Computed values

| Compound | Space group | Functional | Formation energy [eV per atom] |
|---|---|---|---|
| NaLaHfZrO6 | Cm, No. 8 | MACE-MPA-0 (machine-learned potential) | -3.4 |